DFT results

Within r²SCAN, an O atom (bonded to 2 In and 1 Ga; 1.55 Å from the defect) at interstitial H (charge +1; as a hydroxyl; nearest metals In at 2.5 Å, Ga at 2.5 Å, Zn at 2.5 Å, In at 2.5 Å and In at 3.0 Å) in amorphous InGaZnO4 (remark: not checked against measurements; a learned potential made the glass; without the cell's charged background, about 0.2 eV higher per unit of positive charge; with the core hole its sign may differ) is found to have an initial-state O 1s core-level shift (CLS) from the mean O binding energy in the defect-free film of 0.10 eV and an O 1s BE shift (initial state only, same atom, defective minus pristine) of 0.44 eV.